Within PBEsol+U, Ba₆Ni₅O₁₅ (R32, No. 155) (remark: without LO-TO splitting) is found to have a highest Γ-point phonon frequency of 637 1/cm.
AgCaGe₂O₆ (C2/c, No. 15) was studied in r2SCAN meta-GGA (remark: without LO-TO splitting), where its highest Γ-point phonon frequency equals 857 1/cm.